Calculated properties

NaGa4N4H (P3m1), (10-10) surface / DFT (r2SCAN) (remark: may be polar) / specific surface energy 1.57 J m⁻²
ZnGa2SnN4 (Pc, No. 7), (230) slab / DFT (r2SCAN) / specific surface energy 1.70 J m⁻²
AlCr2Te4 (Fd-3m, No. 227), (311) slab / DFT (r2SCAN) / specific surface energy 0.49 J m⁻²
Hg2GaCl5 (P2/c), (110) surface / r²SCAN+rVV10 / specific surface energy 0.18 J m⁻²
BaTeF (P4/nmm, No. 129), (201) slab / DFT (r2SCAN) / specific surface energy 0.17 J m⁻²
YMnFe4 (F-43m, No. 216), (331) slab / DFT (r2SCAN) / specific surface energy 1.74 J m⁻²
FrPbAt3 (R-3c), (02-21) surface / r²SCAN+rVV10 / specific surface energy 0.21 J m⁻²
Y2Re3Ru (P6_3/mmc, No. 194), (10-11) slab / DFT (r2SCAN) / specific surface energy 2.33 J m⁻²
NaBi2SbO6 (Pa-3), (111) surface / r²SCAN+U (remark: perhaps lowered by a distortion) / specific surface energy 1.05 J m⁻²
gallium niobate (C2/m, No. 12), (40-1) slab / r²SCAN+rVV10 / specific surface energy 0.94 J m⁻²
Hf2IrAl3 (P63/mmc), (20-21) surface / DFT-PBEsol / specific surface energy 1.91 J m⁻²
Nb2S (P4/nmm, No. 129), (001) slab / r²SCAN+rVV10 / specific surface energy 0.35 J m⁻²